Simulation summary

Crystal & Space group & System & Theory & Result \\
\hline
Ti$_{4}$NiPt & P4/mmm & (1,1) superlattice & PET-OMat-S (machine-learned potential) & G$_{VRH}$ 54.36 GPa; VRH-averaged elastic modulus E 144.9 GPa; Voigt-Reuss-Hill Poisson ratio ν$_{VRH}$ 0.333; isotropic aggregate V$_{P}$ 5.204 km/s; polycrystalline shear wave velocity 2.605 km/s; Θ$_{D}$ (elastic) 349.8 K \\
YPt$_{2}$Ge & P6$_{3}$/mmc & - & PET-OMat-S (machine-learned potential) & G$_{VRH}$ 44.99 GPa; VRH-averaged elastic modulus E 121.5 GPa; elastic modulus C$_{11}$ 203.6 GPa; elastic modulus C$_{12}$ 145.0 GPa; elastic modulus C$_{13}$ 82.19 GPa; elastic modulus C$_{33}$ 204.9 GPa \\
Y$_{2}$SeSF$_{2}$ & P2/m & (1,1) superlattice & PET-MAD-S 1.6 (machine-learned potential) & G$_{VRH}$ 23.52 GPa; VRH-averaged elastic modulus E 63.31 GPa; Voigt-Reuss-Hill Poisson ratio ν$_{VRH}$ 0.346; isotropic aggregate V$_{P}$ 4.734 km/s; polycrystalline shear wave velocity 2.298 km/s; Θ$_{D}$ (elastic) 281.8 K \\
Hf$_{2}$Zr$_{2}$CN$_{2}$ & P2 & (2,2) superlattice & PET-MAD-S 1.6 (machine-learned potential) & G$_{VRH}$ 137.8 GPa; VRH-averaged elastic modulus E 330.7 GPa; Voigt-Reuss-Hill Poisson ratio ν$_{VRH}$ 0.200; isotropic aggregate V$_{P}$ 6.088 km/s; polycrystalline shear wave velocity 3.730 km/s; Θ$_{D}$ (elastic) 510.2 K \\
BaCaSeTe & P2$_{1}$/m & - & PET-OMAD-S (machine-learned potential) & G$_{VRH}$ 22.48 GPa; VRH-averaged elastic modulus E 56.32 GPa; Voigt-Reuss-Hill Poisson ratio ν$_{VRH}$ 0.253; isotropic aggregate V$_{P}$ 3.750 km/s; polycrystalline shear wave velocity 2.157 km/s; Θ$_{D}$ (elastic) 222.4 K \\
Pt$_{2}$AgIn & P4/mmm & - & MACE-MPA-0 (machine-learned potential) & G$_{VRH}$ 41.82 GPa; VRH-averaged elastic modulus E 114.1 GPa; elastic modulus C$_{11}$ 183.5 GPa; elastic modulus C$_{12}$ 108.5 GPa; elastic modulus C$_{13}$ 128.5 GPa; elastic modulus C$_{33}$ 165.9 GPa \\
Sc$_{4}$RuCuAgGa & R$\bar{3}$m & (2,2) superlattice & SevenNet-0 (machine-learned potential) & G$_{VRH}$ 19.40 GPa; VRH-averaged elastic modulus E 54.38 GPa; elastic modulus C$_{11}$ 121.2 GPa; elastic modulus C$_{12}$ 79.12 GPa; elastic modulus C$_{13}$ 73.91 GPa; elastic modulus C$_{33}$ 131.5 GPa \\
ScInNb$_{2}$O$_{8}$ & P2$_{1}$ & (2,2) superlattice & SevenNet-0 (machine-learned potential) & G$_{VRH}$ 52.97 GPa; VRH-averaged elastic modulus E 142.1 GPa; Voigt-Reuss-Hill Poisson ratio ν$_{VRH}$ 0.341; isotropic aggregate V$_{P}$ 6.437 km/s; polycrystalline shear wave velocity 3.161 km/s; Θ$_{D}$ (elastic) 457.1 K \\